formula, symmetry, functional, result, observed
antifluorite potassium hexabromoiridate, -, PET-OMat-S (machine-learned potential), G_VRH 4.29 GPa; modulus of elasticity (Hill average) 11.47 GPa; single-crystal elastic constant C11 14.66 GPa; single-crystal elastic constant C12 10.40 GPa; single-crystal elastic constant C44 6.83 GPa; Poisson's ratio (Voigt–Reuss–Hill average) 0.338, -
trigonal ordered Ba₀.₅Sr₀.₅LiSb, P-3m1, PET-MAD-S 1.6 (machine-learned potential), G_VRH 23.74 GPa; modulus of elasticity (Hill average) 57.12 GPa; single-crystal elastic constant C11 73.04 GPa; single-crystal elastic constant C12 13.36 GPa; single-crystal elastic constant C13 20.82 GPa; single-crystal elastic constant C33 40.14 GPa, -
tetragonal Sc₃Fe₂Au, P4/mmm, PBEsol, G_VRH 49.52 GPa; modulus of elasticity (Hill average) 131.3 GPa; single-crystal elastic constant C11 217.7 GPa; single-crystal elastic constant C12 70.29 GPa; single-crystal elastic constant C13 97.10 GPa; single-crystal elastic constant C33 168.0 GPa, -
2H-tungsten(IV) sulfide, -, vdW-DF2, G_VRH 29.63 GPa; modulus of elasticity (Hill average) 74.39 GPa; single-crystal elastic constant C11 193.0 GPa; single-crystal elastic constant C12 50.90 GPa; single-crystal elastic constant C13 10.75 GPa, WS2 (P63/mmc): Young's modulus 302.4 GPa (monolayer)